Calculated properties

[HSE06 hybrid DFT] cubic tungsten aluminum selenide (W4AlSe8) in F-43m, #216, (0 0 1) surface plane, 15.2 Å film: DOS within ~0.2 eV of EF = 0.328 states/eV per atom
[HSE06 hybrid DFT] D022 Al3Nb: DOS within ~0.4 eV of EF = 0.130 states/eV per atom
[HSE06 hybrid DFT] trigonal zirconium cobalt nickel germanide (ZrCo3Ni3Ge6) in P31m, #157, neutral Co vacancy, 39-atom cell: DOS within ~0.4 eV of EF = 0.353 states/eV per atom
[AM05] hexagonal NiPo in P6_3/mmc, #194, neutral Po self-interstitial, 32-atom cell, Ni-rich (remark: doubtful: it includes the strain energy of another functional's geometry): energy of formation = 4.4 eV